{"formula": "PtSe₄Sn", "sg": "Imma", "case": "substitutional iron impurity at the platinum site, 1/4 substitution", "xc": "PW91", "total spin magnetic moment of the cell [Bohr magnetons]": 1.927, "highest spin moment of any atom [Bohr magnetons]": 1.889}
{"formula": "AlBaO₆PbTa", "sg": "I-4m2", "case": "substitutional nitrogen impurity at the oxygen site, 1/18 substitution", "xc": "DFT (LDA)", "total spin magnetic moment of the cell [Bohr magnetons]": 0.981, "highest spin moment of any atom [Bohr magnetons]": 0.689}
{"formula": "MgO₃Zn₂", "sg": "P3m1", "case": "substitutional copper impurity at the zinc site (site 3 of 4), Cu doping level: 8.33%", "xc": "r2SCANh", "remark": "doubtful", "total spin magnetic moment of the cell [Bohr magnetons]": 1, "highest spin moment of any atom [Bohr magnetons]": 0.649}
{"formula": "MnS", "sg": "R-3m", "case": "neutral sulfur monovacancy, supercell size: 28 atoms", "xc": "LAK", "total spin magnetic moment of the cell [Bohr magnetons]": 0.000, "highest spin moment of any atom [Bohr magnetons]": 4.378}